We ran HSE06 hybrid DFT on TiSn7O16 (space group C2) and found that its volume per atom is 11.6 Å3/atom.